{"compound": "(11-20) MgLaCu2Ga2 surface", "space_group": "P-3m1", "system": "8.5 Å film", "method": "BLYP", "theoretical band gap Eg [eV]": 0.00}
{"compound": "(110) La5Ag4Sn surface", "space_group": "P4/mmm", "system": "10.5 Å film", "method": "PBEsol", "surface energy [J/m²]": 0.83}
{"compound": "Ti2Rh4Ni2B", "space_group": "I4/mmm", "method": "r2SCAN", "density of states within about 0.2 eV of the Fermi energy [states/eV per atom]": 0.638}
{"compound": "silver thioarsenate (Ag3AsS4)", "space_group": "Pmn21", "system": "tungsten at the silver position (site 2 of 2), 1 in 12", "method": "r2SCAN", "ΔE_sub [eV]": -0.53}
{"compound": "CsKIn2Pb2", "space_group": "P4mm", "system": "calcium at the potassium position, 1 in 4", "method": "r2SCAN", "remark": "doubtful", "density of states within about 0.4 eV of the Fermi energy [states/eV per atom]": 0.207}
{"compound": "Pd3AgS4", "space_group": "P42/m", "system": "boron at the sulfur position, 1 in 16", "method": "r2SCAN", "cell length a [Å]": 6.629, "lattice constant c [Å]": 6.607, "average distance from the dopant site to its 4 nearest neighbors [Å]": 2.204, "volume change per atom [%]": -0.944}
{"compound": "Hf3Rh2PdAl3", "space_group": "P-62m", "method": "r2SCAN", "formation energy [eV/atom]": -0.87}
{"compound": "Zn3CoTe4O12", "space_group": "P-1", "method": "HSE06", "K0 [GPa]": 77}
{"compound": "Ti3Ir2NiInAl2", "space_group": "Amm2", "system": "neutral vacant aluminum site, 27-atom cell, from the pure elements", "method": "r2SCAN+rVV10", "ΔEf [eV]": 3.32}
{"compound": "CaAgAsO4", "space_group": "Cmcm", "method": "r2SCAN", "cell length a [Å]": 5.834, "b [Å]": 9.412, "lattice constant c [Å]": 7.068}
{"compound": "Ta3NbS8", "space_group": "Immm", "method": "r2SCAN", "remark": "doubtful: the cell and its end members may not have kept one structure", "E_mix (ref. NbS2 and TaS2, both P42/mnm) [meV atom⁻¹]": -3.213}
{"compound": "AgCu2I4", "space_group": "I-4", "system": "bromine at the iodine position, 1 in 20", "method": "HSE06", "ΔE_sub [eV]": -0.17}
{"compound": "Sr2Zn3As2O2", "space_group": "I4/mmm", "system": "(100) surface, 4.1 Å film", "method": "r2SCAN", "ionization energy [eV]": 3.32}
{"compound": "NbWMo2", "space_group": "Immm", "method": "HSE06", "theoretical band gap Eg [eV]": 0.00}
{"compound": "Pd5Au2Cu", "space_group": "I4/mmm", "system": "platinum at the gold position, 12.5% Pt", "method": "rev-vdW-DF2", "density of states within about 0.4 eV of the Fermi energy [states/eV per atom]": 1.164}
{"compound": "Li3AlGa2O6", "space_group": "Cm", "method": "HSE06", "cell length a [Å]": 5.321, "b [Å]": 9.216, "lattice constant c [Å]": 5.466}